Calculated properties

crystal	space group	method	transverse speed of sound in a polycrystal [km/s]	elastic Debye temperature [K]
tetragonal Sc2CN	P4/mmm, tetragonal	DFT (PBE)	5.289	759.5
monoclinic LuScTaNbO8	P2, monoclinic	MACE-MPA-0 (machine-learned potential)	2.952	425.8
trigonal ordered Sn0.25Si0.625Ge0.125	P3m1, trigonal	GFN1-xTB (tight binding)	2.709	309.9
SnSi7	P-43m	GFN1-xTB (tight binding)	3.726	435.9
monoclinic CdZn5TeS2Se3	Cm, monoclinic	Stillinger-Weber (force field)	2.621	304.3
monoclinic MgZn5GaAl3O12	Cm, monoclinic	MACE-MPA-0 (machine-learned potential)	3.317	498.4
cubic Nb6BiSb	Pm-3, cubic	r2SCAN meta-GGA	2.821	353.1
monoclinic ScInGa2O6	Cm, monoclinic	MACE-MPA-0 (machine-learned potential)	3.349	480.2
B6N3As2P	P31m	DFT (PBE)	5.653	878.0
monoclinic Hf3ZrSn4S16	P2/m, monoclinic	PET-MAD-S 1.6+D3(BJ) (machine-learned potential)	2.417	280.7
tetragonal KNaPdH4	I-4m2, tetragonal	DFT (PBEsol)	1.773	235.9
Ga4Al3InSb8	R3m	SevenNet-l3i5 (machine-learned potential)	1.858	196.9